| crystal | system | theory | remark | result |
|---|---|---|---|---|
| reaction AlH(CH3)2* → Al(CH3)2* + H* on Al-terminated γ-TiAl(110) precovered with 4.4 N(CH3)2 per nm² | A = 1.37 nm² | r2SCAN+rVV10//rev-vdW-DF2 | the same calculation in rev-vdW-DF2 missed its lab check on clean surfaces' barriers; the layer rearranges into a higher form than its reference, and a lower one may exist; the slab's lower magnetic state isn't used | reverse barrier height, E$_b$,rev, from products at infinite separation on the surface 1.08 eV; transition-state energy relative to the gas-phase reactant -1.03 eV; transition-state energy relative to that on the clean surface, both referenced to the gas phase 0.76 eV |
| surface reaction SiH$_2$Cl$_2$(a) → SiHCl$_2$(a) + H(a) on the Si termination of Mo$_3$Si(110) in the presence of 8.9 preadsorbed Si atoms per nm² | A = 1.35 nm² | RPBE//rev-vdW-DF2 | - | reverse barrier height, E$_b$,rev, from products at infinite separation on the surface 1.49 eV; transition-state energy relative to the gas-phase reactant 0.83 eV |
| the reaction SiH4* → SiH3* + H* on Ru(10-15) precovered with 1.8 acac per nm² | 1.69 nm² cell, acac: acetylacetonate | optB88-vdW//rev-vdW-DF2 | the same calculation in rev-vdW-DF2 missed its lab check on clean surfaces' barriers | reverse barrier height, E$_b$,rev, from products at infinite separation on the surface 0.28 eV; transition-state energy relative to the gas-phase reactant -2.80 eV |
| Si$_3$H$_8$* → SiH$_3$SiH$_2$SiH$_2$* + H* on Si-terminated RhSi(011) (MnP type, b < a < c) with 8.8 Cl nm⁻² preadsorbed | A = 1.58 nm² | RPBE//rev-vdW-DF2 | the barrier may be too low, as DFT didn't follow the whole path | reverse barrier height, E$_b$,rev, from products at infinite separation on the surface 0.90 eV; transition-state energy relative to the gas-phase reactant 1.01 eV |
| the reaction SiCl4* → SiCl3* + Cl* on Ni-terminated δ-Ni2Si(100) (axes b < a < c) precovered with 13.4 Si per nm² | 1.05 nm² cell | rev-vdW-DF2 | this method missed its lab check on clean surfaces' barriers; the surface itself rearranges; the saddle is mainly another motion than the bond's breaking | reverse barrier height, E$_b$,rev, from products at infinite separation on the surface 2.03 eV |
| H loss from N(CH$_3$)$_2$* to give CH$_3$NCH$_2$* and H* on the Si-terminated (10$\bar{1}$2) facet of NbSi$_2$ already carrying 5.9 N adatoms per nm² | A = 1.53 nm² | rev-vdW-DF2 | this method missed its lab check on clean surfaces' barriers; the surface itself rearranges; the layer rearranges into a lower form than its reference; the layer has a lower arrangement that the search missed; the barrier may be too low, as DFT didn't follow the whole path | reverse barrier height, E$_b$,rev, from products at infinite separation on the surface 1.26 eV |
| SiH$_2$I$_2$* → SiH$_2$I* + I* on Cl-precovered, Si-terminated tetragonal MoSi$_2$(112) (8.1 Cl/nm²) | A = 1.24 nm² | r2SCAN+rVV10//rev-vdW-DF2 | the same calculation in rev-vdW-DF2 missed its lab check on clean surfaces' barriers; the surface itself rearranges; the layer rearranges into a higher form than its reference, and a lower one may exist; the layer rearranges into a lower form than its reference; the layer has a lower arrangement that the search missed; may include a further rebuilding of the surface; the barrier may be too low, as DFT didn't follow the whole path | reverse barrier height, E$_b$,rev, from products at infinite separation on the surface 1.25 eV |
| reaction of adsorbed BH$_3$ with adsorbed I to give adsorbed BH$_2$ and adsorbed HI on Mo(321) pre-covered with 6.3 I atoms per nm² | A = 1.11 nm² | RPBE//rev-vdW-DF2 | an adsorbed state may be short-lived; the barrier may be too high, as the path starts above the reactants' lowest state; the layer rearranges into a higher form than its reference, and a lower one may exist | reverse barrier height, E$_b$,rev, from products at infinite separation on the surface 0.90 eV |
| reaction Si$_3$H$_8$* → SiH$_3$SiH$_2$* + SiH$_3$* on the Ni/Si termination of NiSi(111) precovered by Cl at 6.9 per nm² | A = 1.16 nm² | optB88-vdW//rev-vdW-DF2 | the same calculation in rev-vdW-DF2 missed its lab check on clean surfaces' barriers | reverse barrier height, E$_b$,rev, from products at infinite separation on the surface 2.73 eV; transition-state energy relative to the gas-phase reactant 1.56 eV |
| formation of Al(CH$_3$)$_2$* and H* from AlH(CH$_3$)$_2$* on the Al/Sc-terminated Al$_3$Sc(111) slab at an initial coverage of 10.3 Sc* per nm² | A = 1.16 nm² | r2SCAN+rVV10//rev-vdW-DF2 | the same calculation in rev-vdW-DF2 missed its lab check on clean surfaces' barriers; may include the slab's own magnetism; the program warned about an electronic state | reverse barrier height, E$_b$,rev, from products at infinite separation on the surface 0.78 eV |
| reaction C2* → 2 C* on Al/Co-terminated CoAl(110) precovered with 14.3 Al per nm² | A = 0.91 nm² | optB88-vdW//rev-vdW-DF2 | the same calculation in rev-vdW-DF2 missed its lab check on clean surfaces' barriers; the surface itself rearranges; the barrier may be too high, as the path starts above the reactants' lowest state | reverse barrier height, E$_b$,rev, from products at infinite separation on the surface 1.90 eV |
| HCOOH* → HCOO* + H* on Cp-precovered Ir(111) (1.9 Cp/nm²) | A = 1.61 nm² | RPBE//rev-vdW-DF2 | the layer has a lower arrangement that the search missed | reverse barrier height, E$_b$,rev, from products at infinite separation on the surface 0.64 eV |
| SiH$_3$CH$_3$* → CH$_3$* + SiH$_3$* on Si-precovered (14.4 nm⁻²) Ru/Si-terminated CsCl-type RuSi(110) | A = 0.97 nm² | r2SCAN+rVV10//rev-vdW-DF2 | the same calculation in rev-vdW-DF2 missed its lab check on clean surfaces' barriers; the surface itself rearranges; the layer rearranges into a higher form than its reference, and a lower one may exist | reverse barrier height, E$_b$,rev, from products at infinite separation on the surface 2.50 eV |
| SiH$_2$I$_2$* → SiHI$_2$* + H* on Co/Si-terminated CoSi(100) with 1.3 iPr-amd per nm² | 1.56 nm² cell, iPr-amd: N,N'-diisopropylacetamidinate | rev-vdW-DF2 | this method missed its lab check on clean surfaces' barriers; a bond is so stretched that an adsorbate may be little more than its pieces | reverse barrier height, E$_b$,rev, from products at infinite separation on the surface 0.80 eV |
| reaction SiH2I2* → SiHI2* + H* on Si-terminated IrSi(011) (axes b < a < c) precovered with 4.4 PF3 per nm² | A = 1.57 nm² | r2SCAN+rVV10//rev-vdW-DF2 | the same calculation in rev-vdW-DF2 missed its lab check on clean surfaces' barriers; an adsorbed state may be short-lived; the barrier may be too low, as DFT didn't follow the whole path | reverse barrier height, E$_b$,rev, from products at infinite separation on the surface 1.59 eV |
| Si$_3$H$_8$* → SiH$_3$SiH$_2$SiH$_2$* + H* on O-precovered, Si-terminated tetragonal WSi$_2$(112) (12.9 O/nm²) | A = 1.24 nm² | optB88-vdW//rev-vdW-DF2 | the same calculation in rev-vdW-DF2 missed its lab check on clean surfaces' barriers; the surface itself rearranges; may include a further rebuilding of the surface | reverse barrier height, E$_b$,rev, from products at infinite separation on the surface 1.56 eV; transition-state energy relative to the gas-phase reactant 0.36 eV |
| the reaction SiH3Cl* → SiH2Cl* + H* on Si-terminated TaSi2(10-12) precovered with 7.9 Br per nm² | 1.53 nm² cell | optB88-vdW//rev-vdW-DF2 | the same calculation in rev-vdW-DF2 missed its lab check on clean surfaces' barriers; the surface itself rearranges; the layer rearranges into a higher form than its reference, and a lower one may exist; an adsorbed state may be short-lived; the layer has a lower arrangement that the search missed; may include a further rebuilding of the surface | reverse barrier height, E$_b$,rev, from products at infinite separation on the surface 1.01 eV |
| the reaction Si3H8* → SiH3SiH2SiH2* + H* on Si-terminated NiSi2(111) precovered with 1.7 PF3 per nm² | 1.15 nm² cell | RPBE//rev-vdW-DF2 | an adsorbed state may be short-lived; only an estimate, as no saddle converged | reverse barrier height, E$_b$,rev, from products at infinite separation on the surface 1.56 eV |
| H$_2$* → 2 H* over amidinate-covered Rh(111) at a Me-amd density of 2.5 nm⁻² | 1.57 nm² cell, Me-amd: N,N'-dimethylacetamidinate | rev-vdW-DF2 | this method missed its lab check on clean surfaces' barriers | reverse barrier height, E$_b$,rev, from products at infinite separation on the surface 0.67 eV; transition-state energy relative to the gas-phase reactant -0.34 eV |
| SiH$_3$Cl* scission to SiH$_3$* + Cl* on Si-terminated PtSi (011) (axis convention b < a < c) precovered by 5.1 F nm⁻² | A = 1.58 nm² | rev-vdW-DF2 | this method missed its lab check on clean surfaces' barriers; the surface itself rearranges; the layer rearranges into a higher form than its reference, and a lower one may exist | reverse barrier height, E$_b$,rev, from products at infinite separation on the surface 1.24 eV |
| Rh(CO)$_2$(ads) → Rh(CO)(ads) + CO(ads) on RhAl(110) (Al/Rh termination, Al precoverage 11.9 nm⁻²) | A = 1.01 nm² | rev-vdW-DF2 | this method missed its lab check on clean surfaces' barriers; the surface itself rearranges; the barrier may be too high, as the path starts above the reactants' lowest state | reverse barrier height, E$_b$,rev, from products at infinite separation on the surface 1.08 eV |
| the reaction Al(CH3)2Cl* → Al(CH3)2* + Cl* on Al-terminated Al3Ta(110) precovered with 8.6 C per nm² | 1.4 nm² cell | rev-vdW-DF2 | this method missed its lab check on clean surfaces' barriers; the surface itself rearranges; the layer rearranges into a higher form than its reference, and a lower one may exist; the layer rearranges into a lower form than its reference; the layer has a lower arrangement that the search missed; may include a further rebuilding of the surface; further bonds break past the saddle | reverse barrier height, E$_b$,rev, from products at infinite separation on the surface 1.11 eV |
| bond scission AlH(CH$_3$)$_2$* → Al(CH$_3$)$_2$* + H* on Al/Ni-terminated NiAl(110) bearing 2.4 coadsorbed dimethylaminopropoxide (dmap) per nm² | 1.64 nm² cell, dmap: 1-dimethylamino-2-propoxide | RPBE//rev-vdW-DF2 | the layer rearranges into a higher form than its reference, and a lower one may exist; the layer rearranges into a lower form than its reference; the layer has a lower arrangement that the search missed; only an estimate, as no saddle converged | reverse barrier height, E$_b$,rev, from products at infinite separation on the surface 0.79 eV |
| reaction NH* + O* → OH* + N* on Si-terminated CoSi2(111) precovered with 9.9 N per nm² | A = 1.12 nm² | rev-vdW-DF2 | this method missed its lab check on clean surfaces' barriers; the surface itself rearranges; the layer rearranges into a higher form than its reference, and a lower one may exist; the program warned about an electronic state; may include a further rebuilding of the surface | reverse barrier height, E$_b$,rev, from products at infinite separation on the surface 0.46 eV |